Computed values

rhombohedral WSTe in R3m (-1% (0001) biaxial strain) was studied in r2SCAN+D3(BJ), where its volume equals 21.2 Å3/atom.